DFT results

Calculations on a near-interface oxygen vacancy in the Al2O3/In-terminated InP(001) stack (4.6 Å into the amorphous Al2O3 from interface 1, the upper cation-terminated (001) face of InP against Al2O3, at a site bonded to 3 Al) with TASK (remark: one site in one model; one charge is only metastable; a charge may be bound only by the small cell; the same calculation in HSE06 missed its lab check) yield an E(+1/0) − E_V, with E_V of InP of 2.57 eV.